{"formula": "S on Si's site near the interface of SiO2 on Si0.75Ge0.25(001) strained to Si", "case": "3.9 Å into the Si0.75Ge0.25 from interface 1", "xc": "DFT-r2SCAN", "remark": "one site in one model; shallow levels aren't counted", "q(EF = E_VBM), Si0.75Ge0.25 [e]": 1, "charge state with the lowest formation energy for EF at the CBM of Si0.75Ge0.25 [e]": 0.00}